First-principles data

When AlInS₃ in #169 is calculated with DFT-r2SCAN, the atomic volume is 23.8 Å3/atom.

We ran DFT-r2SCAN on SrAlSi in P-6m2 and found that its atomic volume is 24.9 Å3/atom.

When Rh₃Cr₆AlO₂₄ in #146 is calculated with r2SCAN+U, the atomic volume is 14.3 Å3/atom.

When MgHfZrN3 in Imm2 is calculated with DFT-r2SCAN, the atomic volume is 11.4 Å3/atom.

When Pb₂HgAuThRa in #156 is calculated with DFT-r2SCAN, the atomic volume is 32.2 Å3/atom.

When CuAs₂ in #29 is calculated with DFT-HSE06, the atomic volume is 19.9 Å3/atom.

We ran DFT-HSE06 on PdCdLa₂O₆ in #14 and found that its atomic volume is 13.4 Å3/atom.

When InTi₂P in #194 is calculated with DFT-r2SCAN, the atomic volume is 18.1 Å3/atom.

When BeCa₂N₂ in #139 is calculated with DFT-r2SCAN, the atomic volume is 14.4 Å3/atom.

When ThNi₂Se₄ in #88 is calculated with DFT-r2SCAN, the atomic volume is 21.5 Å3/atom.

When Zr₇ScN₈ in #187 is calculated with r2SCAN+rVV10, the atomic volume is 11.9 Å3/atom.

We ran DFT-r2SCAN on Ag₃CuMg₄Sb₄ in #9 and found that its atomic volume is 21.7 Å3/atom.